Computed values

| crystal | space group | system | theory | remark | result | experiment |
|---|---|---|---|---|---|---|
| WGeSi | I4mm | - | DFT-PBEsol | doubtful: the average over energy may be far from the value at the Fermi level itself, and can even change the other way | density of states within about 0.4 eV of the Fermi level 0.195 states/eV per atom | - |
| Mo₃Co₃SnGeSi₂ | Pm | - | PET-OMat-S (machine-learned potential) | - | elastic Debye temperature 324.6 K | - |
| PbSi₃C₄ | Pmm2 | - | DFT-HSE06 | - | theoretical widest gap near the Fermi level 1.572 eV; theoretical gap between filled and empty levels 1.572 eV | - |
| Ta₃Mo₃N₄ | P4mm | (110) face, 8.6 Å film | DFT-r2SCAN | - | work function 3.47 eV | - |
| Ga6P3Sb2As | P1 | neutral As-on-Sb antisite, 48-atom cell, from the pure elements | DFT-r2SCAN | - | defect formation energy -0.68 eV | - |
| 1T-PtSSe | - | two-dimensional crystal, 1 layer | DFT (LDA) | doubtful | ionization energy 6.52 eV | - |
| ordered Bi₂Se₀.₅S₂.₅ | Pm | two-dimensional crystal, 2 layers | HSE06@PBE | - | theoretical band gap 1.10 eV | - |
| Ta₂Sn₂Se₅S₃ | - | two-dimensional crystal | PET-MAD-S 1.6 (machine-learned potential) | - | energy of mixing from TaSnS4 and TaSnSe4 as such sheets -6.093 meV/atom | - |
| face-centered cubic Cu | - | (001) face, 16.3 Å film | rVV10 | doubtful: it includes the strain energy of another functional's geometry | surface energy 1.63 J/m2 | Cu (Fm-3m): mean surface energy 1.67 J/m² (near melting point) |
| TaW | P2/m | (010) face, 11.3 Å film | rev-vdW-DF2 | doubtful | density of states within about 0.2 eV of the Fermi level 0.852 states/eV per atom | - |
| VNbO₄ | I4̄m2 | - | DFT-PBE | - | net moment 0.31 μB/atom | - |
| SnGe₅ | P3m1 | neutral Sn vacancy, 24-atom cell | DFT (LDA) | - | density of states within about 0.4 eV of the Fermi level 0.240 states/eV per atom | - |
| TaWSe₂Te₂ | P3m1 | under +2% of biaxial strain in the (0001) plane | rev-vdW-DF2 | - | lattice constant a 3.557 Å; lattice constant c 13.42 Å | - |
| ordered Mg₀.₅Zn₀.₅Te | R3m | (112̄0) face, 11.0 Å film | DFT-PBEsol | - | surface energy 0.33 J/m2 | - |
| InScO₃ | R32 | neutral In antisite on the Sc site, 40-atom cell | DFT-PBEsol | - | mean outward shift of the defect site's first shell of neighbours 0.050 Å; largest shift of a host atom 0.069 Å | - |
| ordered Sn₀.₅Ge₀.₂₅Si₀.₂₅ | R3m | (112̄0) face, 8.6 Å film, hydrogen-capped | DFT-PBEsol | - | distance between the film's outermost nuclei other than H 6.401 Å; shortest distance between two atoms other than H 2.389 Å | - |